First-principles data

cubic C$_4$TaTi$_3$ (space group Pm-3m, No. 221); MACE-MPA-0 (machine-learned potential); B$_0$: 300 GPa
trigonal CdCl$_2$H$_2$O$_2$Zn (space group P3m1, No. 156); MACE-MPA-0+D3(BJ) (machine-learned potential); B$_0$: 41 GPa
monoclinic BiClI$_2$Mg$_3$ (space group Pm, No. 6); PBEsol; B$_0$: 17 GPa
monoclinic CaCdClIO$_2$Pb (space group Cm, No. 8); MACE-MPA-0+D3(BJ) (machine-learned potential); B$_0$: 42 GPa
monoclinic In$_2$S$_3$SeZn (space group Cm, No. 8); SevenNet-0 (machine-learned potential); B$_0$: 30 GPa
tetragonal Cu$_2$NiTa (space group P4/mmm, No. 123); PBEsol; B$_0$: 201 GPa
cubic MoV (space group Fd-3m, No. 227); PET-OMAD-S (machine-learned potential); B$_0$: 215 GPa
CrLaO4 (space group I41/a); r²SCAN; B$_0$: 135 GPa